| Formula | Symmetry | System | Functional | Remark | Result |
|---|---|---|---|---|---|
| niobium tungsten palladium silicide (Nb₃WPd₄Si₄) | Pm, no. 6 | - | rSCAN | - | electronic density of states near the Fermi level (within about 0.4 eV) 0.494 states/eV per atom |
| TaVCN | P31m, no. 157 | ε_[112̄0] = +1.5%, uniaxial | DFT (PBEsol) | - | electronic density of states near the Fermi level (within about 0.4 eV) 0.610 states/eV per atom; energy relative to the unstrained structure 3.333 meV/atom; applied uniaxial stress (σ > 0 for tension) 7.252 GPa |
| tantalum tungsten platinum telluride (TaWPt₂Te₈) | P2/m, no. 10 | - | DFT (PBEsol) | - | electronic density of states near the Fermi level (within about 0.4 eV) 0.573 states/eV per atom |
| HfSn3Se8 | P-4m2 | at 4 GPa | DFT (PBE) | doubtful: the average over energy may be far from the value at the Fermi level itself, and can even change the other way | electronic density of states near the Fermi level (within about 0.4 eV) 0.232 states/eV per atom |
| Nb₂CN | Imma, no. 74 | ε_[100] = -1%, uniaxial | DFT (PBE) | - | electronic density of states near the Fermi level (within about 0.4 eV) 0.424 states/eV per atom; energy relative to the unstrained structure 1.416 meV/atom; applied uniaxial stress (σ > 0 for tension) -5.415 GPa |
| Ni4GeSi3 | P21/m | on the lattice of Pt4GeSi3 | DFT (PBE) | - | electronic density of states near the Fermi level (within about 0.4 eV) 0.432 states/eV per atom |
| pyrite-type palladium diselenide | - | (110) biaxial strain, ε = +0.75% | TPSS | - | electronic density of states near the Fermi level (within about 0.4 eV) 0.587 states/eV per atom |
| Hf₆NbC₄N₃ | R3m, no. 160 | (112̄0) biaxial strain, ε = -1% | vdW-DF-cx | - | electronic density of states near the Fermi level (within about 0.4 eV) 0.210 states/eV per atom |
| molybdenum rhenium sulfide (Mo₃ReS₈) | Pmm2, no. 25 | - | DFT-LDA | - | electronic density of states near the Fermi level (within about 0.4 eV) 0.242 states/eV per atom |
| tantalum tungsten molybdenum carbide (Ta₂WMo₃C₆) | Cm, no. 8 | ε_[001] = +1.5%, uniaxial | DFT (PBEsol) | - | electronic density of states near the Fermi level (within about 0.4 eV) 0.460 states/eV per atom |
| YbMg2 | P63/mmc | on the lattice of CaMg2 | DFT (r2SCAN) | - | electronic density of states near the Fermi level (within about 0.4 eV) 0.617 states/eV per atom |
| niobium tungsten molybdenum sulfide (NbW₂MoS₈) | Pmm2, no. 25 | - | GFN1-xTB (tight binding) | - | electronic density of states near the Fermi level (within about 0.4 eV) 0.294 states/eV per atom |
| ordered W₀.₆Mo₀.₄Si₂ | Fmmm, no. 69 | ε_[100] = +1.5%, uniaxial | DFT (PBE) | - | electronic density of states near the Fermi level (within about 0.4 eV) 0.123 states/eV per atom |
| cobalt iridium nickel arsenide (Co₂IrNiAs₂) | P6̄2m, no. 189 | (0001) biaxial strain, ε = +2% | DFT (PBE) | - | electronic density of states near the Fermi level (within about 0.4 eV) 0.862 states/eV per atom; degree of spin polarisation around E_F -46.42 %; maximum site-projected spin moment 0.565 μB; energy relative to the unstrained structure 3.301 meV/atom; mean in-plane stress σ_∥ (positive = tensile) 1.720 GPa |
| Ti₃CN₂ | Fmmm, no. 69 | - | DFT (r2SCAN) | - | electronic density of states near the Fermi level (within about 0.4 eV) 0.330 states/eV per atom; ΔE relative to the Cmmm configuration 1.287 meV/atom |
| Hf₅N₅O₂ | C2/m, no. 12 | ε_[010] = -1%, uniaxial | vdW-DF2 | - | electronic density of states near the Fermi level (within about 0.4 eV) 0.117 states/eV per atom; energy relative to the unstrained structure 1.722 meV/atom; applied uniaxial stress (σ > 0 for tension) -4.512 GPa |